Calculations on monoclinic GaAlAsP in Cm with GGA-PBE yield a theoretical band gap Eg of 1.53 eV.

With GGA-PBEsol, we obtain for the rhombohedral MgS2(11-20) surface in R-3m (7.9-Å-thick slab) an ionisation energy of 5.22 eV.

Calculations on a sheet of HgGeBr6 with DFT-LDA yield a CBM depth below vacuum of 5.66 eV.

Calculations on orthorhombic Hf2TiVO8 in C222 with DFT-LDA (remark: doubtful: it includes the strain energy of another functional's geometry) yield a mixing enthalpy with respect to C222 Ti3VO8 and C222 Hf3VO8 of 13.31 meV per atom.